Computed values

1. beta-gallium(III) oxide, complex formed by Ga-site Fe and an interstitial Li atom, charge +1, spin 5/2, on the Ga site with 6 O at a mean 2.00 Å, about C1 symmetry, nucleus: Fe with 6 O at 1.94 to 2.15 Å, part of the defect and with the most spin: PBEsol on HSE06 geometries (remark: transition-metal guests' couplings missed their lab check; the orbital term is left out, and may be large) ⁵⁷Fe Fermi contact coupling -16.3 MHz, anisotropic ⁵⁷Fe hyperfine coupling constant b (A∥ = a + 2b) 0.18 MHz
2. GaN (gallium nitride), complex formed by Ga-site Fe and Ga-site Li, charge -1, spin 3, about Cs symmetry, nucleus: Fe with 4 N at 1.88 to 2.00 Å, part of the defect and with the most spin: DFT-HSE06 (remark: transition-metal guests' couplings missed their lab check; a state with opposed spins is lower; not HSE06's ground state; the orbital term is left out, and may be large) ⁵⁷Fe Fermi contact coupling -12.1 MHz, anisotropic ⁵⁷Fe hyperfine coupling constant b (A∥ = a + 2b) -0.15 MHz
3. BN (boron nitride) (F-43m), B-site Fe, charge 0, spin 5/2, about Td symmetry, nucleus: Fe with 4 N at 1.81 Å, part of the defect and with the most spin: DD-PBE0 on HSE06 geometries (remark: transition-metal guests' couplings missed their lab check; the orbital term is left out, and may be large) ⁵⁷Fe Fermi contact coupling -12.6 MHz, anisotropic ⁵⁷Fe hyperfine coupling constant b (A∥ = a + 2b) 0.00 MHz
4. 3C-silicon carbide, Si-site Fe, 3C polytype, charge -1, spin 5/2, about Td symmetry, nucleus: Fe with 4 C at 2.00 to 2.01 Å, part of the defect and with the most spin: PBEsol on HSE06 geometries (remark: transition-metal guests' couplings missed their lab check; the orbital term is left out, and may be large) ⁵⁷Fe Fermi contact coupling -7.02 MHz, anisotropic ⁵⁷Fe hyperfine coupling constant b (A∥ = a + 2b) 0.00 MHz